Within r2SCAN meta-GGA, a film with its surfaces parallel to the (111) planes of MnPt<sub>3</sub> (slab thickness of about 9 Å) is found to have a net magnetic moment of 1.2 μB/atom.
the C<sub>3</sub>Hf<sub>2</sub>Ta(10-10) surface (P-3m1) (11.1 Å thick film) was studied in DFT (PBEsol), where its work function equals 3.8 eV.
Within SevenNet-l3i5 (machine-learned potential), a neutral Zn vacancy (VZn) (site 5 of 6) in S<sub>5</sub>SeZn<sub>6</sub> (P3m1) (pure-element reservoirs, 36-atom supercell) is found to have a formation energy of 3.1 eV.
Sb on the Ge site (SbGe) (next to 3 Si and 1 Sn) in C<sub>4</sub>Ge<sub>2</sub>Si<sub>5</sub>Sn (R3) (1 out of 4) was studied in DFT-LDA, where its calculated gap between filled and empty levels equals 0.000 eV.
the MnP-type zirconium monotelluride(001) surface (7.0 Å thick film) was studied in DFT (PBE), where its density of states within about 0.2 eV of the Fermi level equals 0.876 states/eV per atom.
GeSn (P6<sub>3</sub>mc) was studied in DFT (PBEsol), where its lattice constant a equals 4.306 Å and its lattice constant c equals 7.084 Å.
the IrMo(10-10) surface (R-3m) (4.7 Å thick film) was studied in DFT (PBEsol), where its surface energy equals 2.9 J/m2.
Sn substituting for Ga in CuGaS2 (R-3m) (1 in 7) was studied in r2SCAN meta-GGA, where its density of states within about 0.4 eV of the Fermi level equals 0.287 states/eV per atom.
Within HSE06 hybrid DFT, K on the Ba site (KBa) in fluorite-type barium chloride (with 12.5% potassium) is found to have a calculated widest gap near the Fermi level of 6.496 eV, a calculated gap between filled and empty levels of 0.000 eV, a net spin moment of the cell of 0.994 μB and a largest spin moment on one atom of 0.092 μB.
CoNiPt (P3m1) was studied in SevenNet-l3i5 (machine-learned potential), where its bulk modulus equals 172 GPa.
Within DFT (PBEsol), Ga on the Hg site (GaHg) in potarite (HgPd) (1 out of 16) is found to have a density of states within about 0.4 eV of the Fermi level of 0.312 states/eV per atom.
Within DFT (PBE), the B32 lithium aluminide(110) surface (6.7 Å thick film) is found to have a calculated band gap of 0.0 eV. Experiment gives bulk LiAl (NaTl type, Fd-3m) a band gap of 0 eV (metallic, no gap).
Within SevenNet-l3i5+D3(BJ) (machine-learned potential), MgSn2O3 (Cmc21) (remark: doubtful: it relaxed to a cell whose proportions differ from the given one's by over 8%) is found to have a formation energy of -1.6 eV/atom.
S<sub>5</sub>TeW<sub>3</sub> (Cm) was studied in PBE+D3(BJ), where its mean electron effective mass equals 0.49 m_e.
Within DFT (PBEsol), C<sub>7</sub>GeSi<sub>8</sub> (Pm) is found to have a lattice constant a of 5.530 Å, a lattice constant b of 3.132 Å, a lattice constant c of 10.49 Å and a β of the conventional cell of 90.14 °.
the AlN<sub>4</sub>Sc<sub>3</sub>(010) surface (P2<sub>1</sub>/m) (6.2 Å thick film) was studied in SCAN, where its ionization energy equals 3.8 eV.
MgNa<sub>6</sub>O<sub>4</sub> (P6<sub>3</sub>mc) was studied in DFT (PBE), where its lattice constant a equals 7.667 Å and its lattice constant c equals 5.924 Å.
A sheet of BiSbSe3 was studied in LAK (remark: doubtful: it includes the strain energy of another functional's geometry), where its formation energy equals -0.2 eV/atom.
Within PBE+D3(BJ), As substituting for Se (site 2 of 6) in Ta2Se3Te (P3m1) (1 in 18) is found to have a density of states within about 0.4 eV of the Fermi level of 0.574 states/eV per atom.
The (0001) surface of alpha-Ga2O3 (R-3c) (4.5 Å film) was studied in DFT (PBEsol), where its calculated band gap equals 2.4 eV. Experimentally, bulk Ga2O3 (α, corundum, R-3c) has a band gap of 5.1 eV.
Within DFT (PBEsol), a neutral Al vacancy (VAl) (site 2 of 6) in Al<sub>3</sub>CoTi<sub>2</sub> (Pmm2) (calculated in a cell of 48 atoms) is found to have a density of states within about 0.4 eV of the Fermi level of 0.800 states/eV per atom, a spin polarisation near the Fermi level of -0.65 %, a net spin moment of the cell of 2.832 μB and a largest spin moment on one atom of 0.904 μB.
A neutral Si vacancy in hexagonal diamond Si (P63/mmc) (36-atom cell) was studied in optB86b-vdW, where its calculated gap between filled and empty levels equals 0.000 eV.
N substituting for O (site 2 of 2) in LaCrO3 (Pnma) (8.33% N) was studied in DFT-LDA (remark: not the ground state; doubtful: the moment doesn't fit the electron count, so bands are partly filled on this k-mesh), where its net spin moment of the cell equals 10.71 μB and its largest spin moment on one atom equals 2.109 μB.
Within r2SCAN meta-GGA, the (11-20) surface of TiAs (titanium arsenide) (P6<sub>3</sub>/mmc) (9.0 Å thick film) is found to have a density of states within about 0.4 eV of the Fermi level of 0.707 states/eV per atom.
the B2 AgSc(110) surface (12.0 Å thick film) was studied in DFT (PBEsol), where its work function equals 3.7 eV.
Al on the C site (AlC) (site 2 of 2) in C<sub>3</sub>GeO<sub>8</sub> (C2) (1 out of 6) was studied in DFT-LDA (remark: doubtful: it includes the strain energy of another functional's geometry), where its substitution energy equals -4.3 eV.
Within DFT (PBEsol), the (100) surface of Co2NiAl (I4/mmm) (7.0 Å film) is found to have a density of states within about 0.2 eV of the Fermi level of 1.297 states/eV per atom, a spin polarisation near the Fermi level of -66.99 % and a largest spin moment on one atom of 1.372 μB.
MgCdZnO3 (Cm) was studied in DFT (PBEsol), where its mean distance from Zn to its 4 nearest neighbours equals 1.997 Å.
Within AM05, Sb on the Sn site (SbSn) in rhombohedral K<sub>2</sub>O<sub>3</sub>Sn<sub>2</sub> (1 out of 8) is found to have a calculated gap between filled and empty levels of 0.000 eV.
Within DFT (PBEsol), a sheet of BiSbSTe2 (remark: doubtful) is found to have an electron affinity of 4.1 eV.
Within DFT (PBE), O<sub>6</sub>Si<sub>2</sub>Sn (C2/c) is found to have a formation energy of -2.4 eV/atom.
Within r2SCAN meta-GGA, the perovskite calcium ruthenium trioxide(100) surface (8.3 Å thick film) (remark: doubtful) is found to have a density of states within about 0.2 eV of the Fermi level of 0.224 states/eV per atom.